Simulation summary

Q: What does DD-RSH-CAM give for Bi on Se's site in wurtzite CdSe [P63mc]?
A: The distance between Bi and its nearest neighbor Cd in the 0 charge state is 2.80 Å, the off-center displacement of Bi (charge state 0) is 0.07 Å, the distance between Bi and its nearest neighbor Cd in the -1 charge state is 2.75 Å and the off-center displacement of Bi (charge state -1) is 0.02 Å.